First-principles data

When Sc solute at the bcc Mo Σ13 (431)[-111] STGB (substituting for Mo, 3.95 solute atoms per nm²) is calculated with PBEsol + Landauer transport (remark: the same calculation in r2SCAN missed its lab check on pure metals' clean boundaries; may not be converged), the change in specific resistance relative to the clean grain boundary is 0.085 fΩ m², the specific resistance is 0.855 fΩ m², the electron reflection coefficient R (mean) is 51.2 % and the Landauer conductance divided by cross-sectional area is 0.5980 ×10¹⁵ S/m².